Computed values

## ordered Sc2Sn0.25Si0.25Ge0.5S [C2/m, No. 12]
GGA-PBEsol results
DOS within ~0.4 eV of EF: 0.407 states/eV per atom
E_mix (ref. Sc4SnGeS2 and Sc4SiGeS2, both P2/m): 9.385 meV atom⁻¹

## fergusonite LuNbO4 [C2/c], P substituting for O (3-fold site), 1 in 16
HISS results
calculated largest energy gap near the Fermi level: 1.959 eV
calculated E_LUMO − E_HOMO: 1.959 eV
net μ_spin per cell: 1 μB
maximum site-projected spin moment: 0.474 μB

## Ag3AuC4N4S4 [P1, No. 1]
r²SCAN results
density: 4.249 g/cc
average distance from each atom to its closest neighbor: 1.514 angstrom
a-axis lattice constant: 5.967 angstrom
lattice constant b: 6.036 angstrom
unit-cell parameter c: 8.221 angstrom
average nearest-neighbor distance for silver atoms: 2.101 angstrom

## rutile titanium dioxide
GGA-PBEsol results
C44: 120.5 GPa
Poisson's ratio (Hill): 0.289
observed: C44 125 GPa (rutile, single crystal, 293 K), Poisson's ratio 0.28 (rutile)

## AcSCl [F-43m, No. 216]
PET-OMat-S (machine-learned potential) results
V/N: 29.3 Å^3/atom

## ZrAu3(100) surface [Pmmn, No. 59], 12.0 Å film
GGA-PBEsol results
calculated energy gap: 0.00 eV

## MgZnS2 [Pnma], (010) surface, 7.3 Å film
DFT-LDA results
remark: doubtful: the cells may differ in a second way, such as a distortion that only some of them made, so their differences needn't come from the stated change
VBM depth below vacuum: 6.46 eV

## VNi14Ga [P4/mmm, No. 123], neutral H_i center, 32-atom cell, from the pure elements
r2SCAN+rVV10 results
remark: doubtful: it includes the strain energy of another functional's geometry
formation enthalpy: -0.03 eV

## ZrTi2Pt9 [P-3m1, No. 164]
MACE-MPA-0 (machine-learned potential) results
bulk modulus K: 244 GPa

## RbMgBi [P4/nmm], (100) surface, 4.9 Å film
WC results
conduction band minimum below the vacuum level: 2.09 eV

## ordered Mg0.25Cd0.25Zn0.5Te [I-4, No. 82], neutral Va_Cd center, 40-atom cell, from the pure elements
GGA-PBEsol results
remark: doubtful
formation enthalpy: 2.53 eV

## V8W(101) surface [I4/mmm, No. 139], 8.5 Å film
GGA-PBEsol results
work function: 3.97 eV